At the HSE06+D3 level, a two-dimensional crystal of orthorhombic AgCoCl3 (Cmc21, no. 36) (2L) (remark: not the ground state) shows a cleavage energy of 0.2 J/m^2.

At the DFT (PBEsol) level, monoclinic Sr5Ca2 (C2/c, no. 15) shows a shortest interatomic distance d_min of 4.006 Å.

At the r2SCAN meta-GGA level, La replacing Sc (La_Sc) in rhombohedral Sc2AsS (R-3m, no. 166) (sublattice concentration 1/14) shows a substitution energy of 0.2 eV.

At the DFT (PBEsol) level, Hf2ZrCN2 (Immm) (remark: without LO-TO splitting) shows a highest Γ-point phonon frequency of 609 cm⁻¹.

According to r2SCAN+SOC, rhombohedral InBiTe2(11-20) surface (R3m, no. 160) (film thickness 6.6 Å) (remark: doubtful: it includes the strain energy of another functional's geometry) has an E_surf of 0.3 J/m^2.

According to PET-MAD-S 1.6 (machine-learned potential), neutral antisite Al on the In sublattice (Al_In) in tetragonal BeInAlSe4 (I-4, no. 82) (56-atom cell, chemical potentials of the pure elements) has a formation energy of -0.7 eV.

According to r2SCAN meta-GGA, tetragonal FePt2Zn(110) surface (P4/mmm, no. 123) (film thickness 5.9 Å) has an E_surf of 2.0 J/m^2.

At the PET-MAD-S 1.6 (machine-learned potential) level, monoclinic Au4In4Sn3Bi (Pm, no. 6) shows a ΔH_f of -0.1 eV atom⁻¹.

At the r2SCAN meta-GGA level, a (001)-oriented film of Rh2B (roughly 8 Å in thickness, outermost Rh sites occupied by Au) shows a work function Φ of 5.1 eV.

According to r2SCAN+rVV10, rhombohedral Hf2Zr2Ti3N7 (R3m, no. 160) has a N(E) within ~0.4 eV of E_F of 0.357 states/eV per atom.

At the r2SCAN meta-GGA level, hexagonal Sc3Zr(11-20) surface (P-6m2, no. 187) (film thickness 6.5 Å) shows a ⟨d_NN⟩ of 3.065 Å, a separation of the film's two opposite outermost atomic planes of 4.918 Å and a shortest interatomic distance d_min of 3.009 Å.

According to r2SCAN meta-GGA, hexagonal Pd3B (P6322, no. 182) has a ΔH_f of -0.3 eV atom⁻¹.